Crystal, Symmetry, Functional, Remark, Result
PdTlRbF3Br, Pm, GAM, -, formation energy -1.72 eV/atom
CsKTlTaSe4, I222, mTASK, doubtful, hole effective mass mh* harmonically averaged over directions 1.581 mₑ